Simulation summary

Compound, System, Theory, Remark, "Log10 of the Eyring rate per bond in s⁻¹ (80 °C, 1 mol/L of etchant)"
"aq. HO₂⁻ oxidation of Ge(GeH₃)₂(OH)-SiH₃ (Ge-Si bond, cluster model for SiGe)", "3 further explicit waters, etchant at 1 mol/L, multistep oxidation", ωB97M-V/C-PCM//B3LYP-D4, this method missed its lab check; the change with temperature is unreliable; a lower path may exist; ωB97M-V's barriers for Ge and SiGe are far above those from measured etch rates, 7.2